Computed values

r²SCAN+rVV10//rev-vdW-DF2 gives the sublimation Al2(C11H21N3Si2)2(Me)2(s) → Al2(C11H21N3Si2)2(Me)2(g) (C11H21N3Si2 has SMILES C[Si](C)(C)N=c1cccc([N-][Si](C)(C)C)[n-]1) (molecular crystal in the P21/c structure, primitive cell of 4 formula units) (remark: the same calculation in rev-vdW-DF2 missed its lab check on differences between like compounds) a ΔE_sub (static, no vibrations) of 156.8 kJ mol⁻¹ and a sublimation enthalpy at 298 K from the static energy with a −2RT correction of 151.8 kJ mol⁻¹.